DFT results

[r²SCAN+rVV10 with HSE06 band edges] cubic Ir2P(100) deposited on tetragonal BaCu2O2(001) (remark: this method failed a lab check: a barrier's change between two metals on one substrate): n-type SBH = 0.897 eV, p-type SBH = 1.69 eV
[r²SCAN+rVV10 with HSE06 band edges] tetragonal Ba2OTe(001) on a monoclinic TiS3(001) substrate: valence band offset (Ba2OTe relative to TiS3) = 0.615 eV, conduction band offset (Ba2OTe relative to TiS3) = 1.94 eV
[r2SCAN] SiO2 with a Mg3Hf overlayer (remark: a learned potential made the glass): effective workfunction Φ_eff = 3.23 eV, separated-electrode WF = 3.36 eV
[r²SCAN+rVV10] η-Hf3N2: work of adhesion to sapphire(0001) (r2SCAN+rVV10) = 1.53 J/m^2, γ_int with sapphire(0001) (r²SCAN+rVV10) = 2.67 J/m^2, W_adh/(2γ_film) on a sapphire(0001) substrate calculated with r²SCAN+rVV10 = 0.37
[r²SCAN+rVV10] P2/c MgWO4(010) on P2/c ScTaO4(010): ideal work of separation = 1.99 J/m^2, closest atomic contact across the interface = 2.09 Å, interfacial dipole energy = -0.414 eV
[r²SCAN+rVV10] cubic LaS(100)/monoclinic Ba2ZnO3(001) junction (remark: this method failed a lab check: work of separation): ideal work of separation = 0.838 J/m^2
[a dielectric-dependent hybrid + spin-orbit coupling] SrZrO3/La0.5Y0.5ScO3 on LaScO3(001): valence band offset (SrZrO3 relative to La0.5Y0.5ScO3) = -0.612 eV, calculated bandgap of SrZrO3 = 5.90 eV, calculated bandgap of La0.5Y0.5ScO3 = 6.18 eV
[r²SCAN+rVV10] cubic CaO(100)/orthorhombic K2Se3(010) junction: ideal work of separation = 0.437 J/m^2, closest atomic contact across the interface = 2.79 Å, interfacial dipole energy = 0.381 eV
[r²SCAN+rVV10] cubic Ti3InN(111)/cubic Cu(111) junction, coincidence cell 3: ideal work of separation = 3.53 J/m^2, closest atomic contact across the interface = 2.48 Å, V_CPD = -0.351 eV
[r²SCAN+rVV10] hexagonal Er(0001)/monoclinic Y2Si2O7(010) junction (remark: this method failed a lab check: work of separation): ideal work of separation = 1.80 J/m^2
[r²SCAN+rVV10] tetragonal TiAl3(001)/tetragonal AgInTe2(110) junction: closest atomic contact across the interface = 2.67 Å, interfacial dipole energy = -0.176 eV
[r²SCAN+rVV10] cubic YPt2(100)/orthorhombic Ca2Sn(001) junction (remark: this method failed a lab check: work of separation): ideal work of separation = 2.10 J/m^2
[r²SCAN+rVV10] cubic Au(100)/tetragonal LaOCl(001) junction: closest atomic contact across the interface = 2.84 Å, interfacial dipole energy = 0.615 eV
[r²SCAN+rVV10] hexagonal Mg(10-11)/hexagonal Ti(10-10) junction: ideal work of separation = 2.61 J/m^2, closest atomic contact across the interface = 2.87 Å, V_CPD = -0.141 eV
[r²SCAN+rVV10] cubic Co2MnSi(110)/cubic Ge(110) junction (remark: this method failed a lab check: work of separation): ideal work of separation = 2.89 J/m^2
[r²SCAN+rVV10 with HSE06 band edges] hexagonal Mg(0001) deposited on tetragonal AgInS2(110) (remark: this method failed a lab check: a barrier's change between two metals on one substrate): n-type SBH = -0.135 eV, p-type SBH = 1.59 eV
[r²SCAN+rVV10 with HSE06 band edges] cubic LuS(100) deposited on orthorhombic YScO3(100) (remark: this method failed a lab check: a barrier's change between two metals on one substrate): n-type SBH = 1.80 eV, p-type SBH = 4.50 eV
[r²SCAN+rVV10 with HSE06 band edges] cubic K2Te(110) on an orthorhombic Sb2Se3(100) substrate: valence band offset (K2Te relative to Sb2Se3) = -0.129 eV, conduction band offset (K2Te relative to Sb2Se3) = 1.31 eV
[r2SCAN] Au3In [Pmmn]: net magnetization = 0.00 μB per atom
[r²SCAN+rVV10] cubic TaIr3(111)/rhombohedral MoS2(0001) junction: closest atomic contact across the interface = 2.34 Å, interfacial dipole energy = 0.624 eV
[r²SCAN with HSE06 band edges] Fe3Ge/Si(111): n-type SBH = 0.579 eV, p-type SBH = 0.540 eV
[a dielectric-dependent hybrid + spin-orbit coupling] junction between β-Ga2O3 and β-AlGaO3 on a (−201) β-Al0.5Ga1.5O3 substrate (remark: this method failed a lab check: barrier for holes): valence band offset (β-Ga2O3 relative to β-AlGaO3) = 0.196 eV
[a dielectric-dependent hybrid + spin-orbit coupling] SrSnO3/PbZr0.75Sn0.25O3 on PrScO3(001) (remark: this method failed a lab check: barrier for electrons): conduction band offset (PbZr0.75Sn0.25O3 relative to SrSnO3) = 0.0189 eV
[r²SCAN+rVV10] hexagonal Mg(10-10)/rhombohedral B(01-12) junction: closest atomic contact across the interface = 2.26 Å, interfacial dipole energy = -1.10 eV
[r²SCAN+rVV10 with HSE06 band edges] cubic BaMoO3(100) deposited on cubic Si(100) (remark: this method failed a lab check: a barrier's change between two metals on one substrate): n-type SBH = 0.940 eV, p-type SBH = 0.176 eV
[r2SCAN] Rb2HfTe3O12 [R-3m]: volume per atom = 15.1 Å^3/atom
[r²SCAN+rVV10] LiTa2S4 (2L): interlayer normal stiffness = 68.5 GPa/nm, interfacial shear stiffness = 20.2 GPa/nm, interlayer gap d_gap (nucleus to nucleus) = 2.95 Å
[r²SCAN+rVV10] orthorhombic Ti6Ge5(110)/cubic YZn(110) junction: ideal work of separation = 2.49 J/m^2, closest atomic contact across the interface = 2.49 Å, V_CPD = 1.17 eV
[r²SCAN+rVV10 with HSE06 band edges] tetragonal AgLaOS(001) on a tetragonal CaO2(001) substrate: valence band offset (AgLaOS relative to CaO2) = 2.01 eV, conduction band offset (AgLaOS relative to CaO2) = -0.703 eV
[r²SCAN+rVV10] C2/m As2Te3(100) on Fm-3m BaO(100): ideal work of separation = 0.290 J/m^2, closest atomic contact across the interface = 2.34 Å, interfacial dipole energy = 1.46 eV
[r²SCAN+rVV10] cubic FeCo(110)/orthorhombic HfTe5(010) junction: ideal work of separation = 1.22 J/m^2, closest atomic contact across the interface = 2.53 Å, V_CPD = 0.523 eV
[a fit to the RPA's screening (on r²SCAN's bands)] calcite-type ZnCO3: screening wave vector = 1.52 Å⁻¹